First-principles data

At the r²SCAN level, CSi (F-43m) (under [211] uniaxial tensile stress) shows an elastic strain energy per atom under a tensile strain of 1% of 1.6 meV atom⁻¹, an elastic strain energy per atom under a tensile strain of 2.5% of 9.6 meV atom⁻¹, an elastic strain energy per atom under a tensile strain of 5% of 37.3 meV atom⁻¹, an elastic strain energy per atom under a tensile strain of 7.5% of 81.0 meV atom⁻¹, an elastic strain energy per atom under a tensile strain of 10% of 138.5 meV atom⁻¹ and an elastic strain energy per atom under a tensile strain of 12.5% of 207.1 meV atom⁻¹.
At the r²SCAN level, Ru (P63/mmc) (isotropic in-plane tensile strain, (11-20) orientation, out-of-plane lattice spacing optimized) shows a strain energy at 0.8% biaxial strain of 3.6 meV atom⁻¹, a strain energy at 2% biaxial strain of 22.5 meV atom⁻¹, a strain energy at 4% biaxial strain of 86.5 meV atom⁻¹ and a strain energy at 6% biaxial strain of 184.9 meV atom⁻¹.
According to r²SCAN, AlAs (F-43m) (under [210] uniaxial tensile stress) has an elastic strain energy per atom under a tensile strain of 1% of 0.7 meV atom⁻¹, an elastic strain energy per atom under a tensile strain of 2.5% of 4.5 meV atom⁻¹, an elastic strain energy per atom under a tensile strain of 5% of 17.8 meV atom⁻¹, an elastic strain energy per atom under a tensile strain of 7.5% of 39.2 meV atom⁻¹, an elastic strain energy per atom under a tensile strain of 10% of 68.0 meV atom⁻¹ and an elastic strain energy per atom under a tensile strain of 12.5% of 103.4 meV atom⁻¹.
According to r²SCAN, TaSi2 (P6222) (C40 structure, in tension along [2-1-10], other stresses relaxed) has an elastic strain energy per atom under a tensile strain of 15% of 240.3 meV atom⁻¹, an elastic strain energy per atom under a tensile strain of 17.5% of 303.8 meV atom⁻¹, an elastic strain energy per atom under a tensile strain of 20% of 367.3 meV atom⁻¹ and an elastic strain energy per atom under a tensile strain of 22.5% of 429.2 meV atom⁻¹.
According to r²SCAN, BN (P63mc) (wurtzite, (0001)[1-100] shear, all other stress components relaxed) has an E_strain at shear strain γ = 1.4% of 1.3 meV atom⁻¹, an E_strain at shear strain γ = 3.5% of 7.9 meV atom⁻¹, an E_strain at shear strain γ = 7% of 31.3 meV atom⁻¹, an E_strain at shear strain γ = 10.5% of 69.8 meV atom⁻¹, an E_strain at shear strain γ = 14% of 122.5 meV atom⁻¹ and an E_strain at shear strain γ = 17.5% of 188.2 meV atom⁻¹.
At the r²SCAN level, GeTe (R3m) (polar rhombohedral structure, in compression along [10-10], other stresses relaxed) (remark: past the first instability in r2SCAN) shows an elastic strain energy per atom under a compressive strain of 24% of 276.2 meV atom⁻¹.
At the r²SCAN level, RuSi (Pm-3m) (under (112)[11-1] shear, all other stress components relaxed) shows an E_strain at shear strain γ = 1.4% of 1.0 meV atom⁻¹, an E_strain at shear strain γ = 3.5% of 6.1 meV atom⁻¹, an E_strain at shear strain γ = 7% of 24.9 meV atom⁻¹ and an E_strain at shear strain γ = 10.5% of 55.5 meV atom⁻¹.
At the r²SCAN level, a periodically ordered alloy containing 1 P_Ge per 16 Ge lattice sites in Ge (Fd-3m) (charge-neutral Ge15P cell with R3m symmetry, under [111] uniaxial tensile stress, remaining stresses zero) shows an elastic strain energy per atom under a tensile strain of 15% of 145.6 meV atom⁻¹, an elastic strain energy per atom under a tensile strain of 17.5% of 187.7 meV atom⁻¹ and an elastic strain energy per atom under a tensile strain of 20% of 229.8 meV atom⁻¹.
According to r²SCAN, AlN (F-43m) (in tension along [111], other stresses relaxed) has an elastic strain energy per atom under a tensile strain of 1% of 1.4 meV atom⁻¹, an elastic strain energy per atom under a tensile strain of 2.5% of 8.9 meV atom⁻¹, an elastic strain energy per atom under a tensile strain of 5% of 35.0 meV atom⁻¹, an elastic strain energy per atom under a tensile strain of 7.5% of 76.5 meV atom⁻¹, an elastic strain energy per atom under a tensile strain of 10% of 130.8 meV atom⁻¹ and an elastic strain energy per atom under a tensile strain of 12.5% of 194.5 meV atom⁻¹.
According to r²SCAN, O2Si (P41212) (tetragonal α-cristobalite, [110] tension, other five stress components relaxed) (remark: the structure may change to another form before the highest stress; past the first instability in r2SCAN) has an elastic strain energy per atom under a tensile strain of 15% of 63.5 meV atom⁻¹, an elastic strain energy per atom under a tensile strain of 15.3% of 66.4 meV atom⁻¹, an elastic strain energy per atom under a tensile strain of 15.6% of 69.5 meV atom⁻¹, an elastic strain energy per atom under a tensile strain of 16.2% of 75.9 meV atom⁻¹, an elastic strain energy per atom under a tensile strain of 17.5% of 90.1 meV atom⁻¹ and an elastic strain energy per atom under a tensile strain of 20% of 123.6 meV atom⁻¹.
At the r²SCAN level, an ordered alloy with Sb on 1 of 8 P sites in InP (F-43m) (neutral In8P7Sb cell of symmetry F-43m, in shear on (111) along [11-2], other stresses relaxed) shows an E_strain at shear strain γ = 1.4% of 0.4 meV atom⁻¹, an E_strain at shear strain γ = 3.5% of 2.5 meV atom⁻¹, an E_strain at shear strain γ = 7% of 9.7 meV atom⁻¹, an E_strain at shear strain γ = 10.5% of 20.9 meV atom⁻¹, an E_strain at shear strain γ = 14% of 35.6 meV atom⁻¹ and an E_strain at shear strain γ = 17.5% of 53.3 meV atom⁻¹.
According to r²SCAN, RuO2 (P42/mnm) (rutile-type structure, in shear on (001) along [010], other stresses relaxed) has an E_strain at shear strain γ = 1.4% of 0.8 meV atom⁻¹, an E_strain at shear strain γ = 3.5% of 4.9 meV atom⁻¹, an E_strain at shear strain γ = 7% of 19.7 meV atom⁻¹, an E_strain at shear strain γ = 10.5% of 44.6 meV atom⁻¹, an E_strain at shear strain γ = 14% of 79.9 meV atom⁻¹ and an E_strain at shear strain γ = 17.5% of 125.5 meV atom⁻¹.
According to r²SCAN, Pd2Al3 (P-3m1) (D513 structure, in shear on (11-20) along [0001], other stresses relaxed) (remark: the indices depend on the axes' setting, which may be turned 180° about c from the usual one) has an E_strain at shear strain γ = 1.4% of 0.7 meV atom⁻¹, an E_strain at shear strain γ = 3.5% of 4.4 meV atom⁻¹, an E_strain at shear strain γ = 7% of 17.2 meV atom⁻¹, an E_strain at shear strain γ = 10.5% of 37.9 meV atom⁻¹, an E_strain at shear strain γ = 14% of 65.3 meV atom⁻¹ and an E_strain at shear strain γ = 17.5% of 97.3 meV atom⁻¹.
According to GGA-PBEsol, Co (Fm-3m) (under [111] uniaxial tensile stress) (remark: past the first instability in PBEsol) has an elastic strain energy per atom under a tensile strain of 27.5% of 519.8 meV atom⁻¹, an elastic strain energy per atom under a tensile strain of 30% of 582.3 meV atom⁻¹ and an elastic strain energy per atom under a tensile strain of 32.5% of 643.8 meV atom⁻¹.
At the r²SCAN level, CdSe (P63mc) (B4 structure, tensile axis ∥ [10-10], uniaxial stress state) shows an elastic strain energy per atom under a tensile strain of 1% of 0.4 meV atom⁻¹, an elastic strain energy per atom under a tensile strain of 2.5% of 2.4 meV atom⁻¹, an elastic strain energy per atom under a tensile strain of 5% of 9.8 meV atom⁻¹, an elastic strain energy per atom under a tensile strain of 7.5% of 22.0 meV atom⁻¹, an elastic strain energy per atom under a tensile strain of 10% of 38.9 meV atom⁻¹ and an elastic strain energy per atom under a tensile strain of 12.5% of 60.2 meV atom⁻¹.
According to r²SCAN, a periodically ordered alloy containing 1 Si_Ti per 8 Ti lattice sites in NTi (Fm-3m) (neutral Ti7SiN8 cell of symmetry Fm-3m, in tension along [100], other stresses relaxed) (remark: past the peak, where the crystal may have given way) has an elastic strain energy per atom under a tensile strain of 14.1% of 179.7 meV atom⁻¹.